- amorphous InGaZnO₄ (a-InGaZnO₄), Ga atom (bonded to 4 O and 1 H; to 4 O without the defect; 1.68 Å from the defect) at interstitial H (charge -1; as H on metal; nearest metals Zn at 1.7 Å, Ga at 1.7 Å, Ga at 3.1 Å, In at 3.4 Å and In at 3.4 Å): r²SCAN (remark: not checked against measurements; a learned potential made the glass; usually not the lowest form at this charge; includes a lasting rearrangement of the glass; without the cell's charged background, about 0.2 eV higher per unit of positive charge; with the core hole its sign may differ) initial-state Ga 1s binding energy relative to the average for gallium in the defect-free film 0.14 eV, initial-state Ga 1s core-level binding energy shift relative to the same atom in the defect-free structure -0.34 eV